{"compound": "Ag₃BiSe₄", "space_group": "I4̄2m", "system": "+2.4% biaxial strain in the (001) plane", "method": "DFT-PBEsol", "cell volume per atom [Å^3/atom]": 27.5}
{"compound": "Bi₆Se₄S₂Te₃", "space_group": "C2/m", "method": "r²SCAN+D3(BJ)", "cell volume per atom [Å^3/atom]": 30.3}
{"compound": "BaBi₂O₄", "space_group": "R3̄m", "method": "HSE06+D3", "cell volume per atom [Å^3/atom]": 20.6}
{"compound": "Ta₃Ti₃In₂", "space_group": "I4mm", "method": "DFT-PBEsol", "cell volume per atom [Å^3/atom]": 17.9}
{"compound": "UIrSi", "space_group": "Pnma", "system": "+1.5% biaxial strain in the (001) plane", "method": "MACE-MPA-0 (machine-learned potential)", "cell volume per atom [Å^3/atom]": 18.1}
{"compound": "YSc₂Sn₄", "space_group": "Immm", "method": "DFT-r2SCAN", "cell volume per atom [Å^3/atom]": 25.7}
{"compound": "BaSrCdLaTe₄", "space_group": "Imma", "system": "Imma order with 100% unlike pairs", "method": "DFT-PBEsol", "cell volume per atom [Å^3/atom]": 34.2}
{"compound": "CAl4Cl6O", "space_group": "R3m", "method": "HSE06+D3", "cell volume per atom [Å^3/atom]": 27.4}
{"compound": "VB₂F₈", "space_group": "C2/m", "method": "rev-vdW-DF2", "cell volume per atom [Å^3/atom]": 12.1}
{"compound": "Hf₂SnGeO₈", "space_group": "I4̄m2", "method": "DFT-PBEsol", "cell volume per atom [Å^3/atom]": 12.2}
{"compound": "HfTiSb", "space_group": "P6̄2m", "method": "DFT-PBEsol", "cell volume per atom [Å^3/atom]": 19.6}
{"compound": "Ag₂ZnAsSeS₃", "space_group": "Cm", "system": "Cm order with 67% unlike pairs", "method": "PET-OMAD-S (machine-learned potential)", "cell volume per atom [Å^3/atom]": 22.2}
{"compound": "Rn", "space_group": "P63/mmc", "method": "HSE06+D3", "remark": "doubtful: two programs disagree under rVV10", "cell volume per atom [Å^3/atom]": 76.9}
{"compound": "Sc₂V₂O₇", "space_group": "C2/m", "system": "spins alternating (110) planes", "method": "DFT-r2SCAN", "cell volume per atom [Å^3/atom]": 12.7}
{"compound": "magnesium silicon nitride (MgSiN₂)", "space_group": "P6̄m2", "method": "r²SCAN+D3(BJ)", "cell volume per atom [Å^3/atom]": 12.8}
{"compound": "CaSnTeO₆", "space_group": "P312", "system": "+3% uniaxial strain along [1-100]", "method": "DFT-HSE06", "cell volume per atom [Å^3/atom]": 13.6}